{"formula": "AlBN₂", "sg": "P-4m2", "case": "-2.4% equibiaxial strain in (001)", "xc": "GW (G0W0 from PBEsol)", "calculated energy gap [eV]": 4.61}
{"formula": "Al2Ni", "sg": "P-3m1", "xc": "DFT (r2SCAN)", "volume [Å³/atom]": 13.4}
{"formula": "V₃Sb₂", "sg": "R-3m", "case": "+1% equibiaxial strain in (0001)", "xc": "MACE-MPA-0 (machine-learned potential)", "volume [Å³/atom]": 18.1}
{"formula": "rhombohedral barium titanium oxide", "xc": "BLYP", "directionally averaged hole effective mass (harmonic mean) [m₀]": 1.652}